| Formula | Symmetry | Functional | C44 [GPa] | Poisson's ratio (Voigt–Reuss–Hill average) | Polycrystalline P-wave velocity [km s⁻¹] | Polycrystalline shear wave velocity [km s⁻¹] | θD from the mean sound velocity [K] |
|---|---|---|---|---|---|---|---|
| ordered Cd₀.₇₅Zn₀.₂₅Se₀.₆₂₅Te₀.₃₇₅ | P3m1, #156 | PET-MAD-S 1.6 (machine-learned potential) | 12.10 | 0.346 | 3.442 | 1.668 | 180.6 |